Calculated properties

With LDA, we obtain for ZnIn3SbTe4 (space group P1) (in the unit cell of ZnIn3AsTe4) a calculated smallest direct gap of 0.741 eV.
With GGA-PBEsol, we obtain for CrAg8 (space group I4/mmm) a density of states within about 0.2 eV of the Fermi level of 0.307 states/eV per atom, a spin polarisation near the Fermi level of -9.97 %, a shear modulus (Hill average) of 35.58 GPa, a Young's modulus (Hill average) of 96.89 GPa, an elastic constant C11 of 177.4 GPa and an elastic constant C12 of 68.26 GPa.
With GGA-PBEsol, we obtain for Y2RuNiZn (space group Imm2) a volume of 18.5 Å³/atom.
With r²SCAN+D3(BJ), we obtain for TiGeSi2O8 (space group Immm) a lowest optical phonon at the zone centre (negative if imaginary) of 129.7 cm⁻¹, a mean electronic relative permittivity of 4.363 and a long-wavelength refractive index (mean over directions) of 2.089.
With r²SCAN, we obtain for HfZr2SiC4 (space group P3m1) (+0.75% isotropic strain within the (11-20) plane) a lowest optical phonon at the zone centre (negative if imaginary) of 51.13 cm⁻¹.
With GGA-PBEsol, we obtain for ordered In0.8Ga0.2P (space group I-4) a mean electron mass of 0.06 m_e.
Calculations on Y3Hg2In (space group P4/mmm) with vdW-DF3-opt2 yield a density of states within about 0.4 eV of the Fermi level of 0.851 states/eV per atom.
With PET-OMAD-S (machine-learned potential), we obtain for MgY3C (space group Pm-3m) (remark: without LO-TO splitting) a top optical phonon of 280 cm-1.
With MACE-MPA-0 (machine-learned potential), we obtain for NbV2In (space group P4/mmm) a volume of 16.7 Å³/atom.
With r²SCAN+D3(BJ), we obtain for SnPtS2Te2 (space group P3m1) a lowest optical phonon at the zone centre (negative if imaginary) of 25.05 cm⁻¹.
With GGA-PBEsol, we obtain for LiAlSiSe4 (space group I-4) a static permittivity of 8.5.
With HSE06+BSE, we obtain for K2CsI2Br (space group Immm) a binding energy of the lowest direct exciton of 0.783 eV, an energy of the lowest bright exciton of 4.014 eV and a refractive index at 589 nm with excitons of 1.854.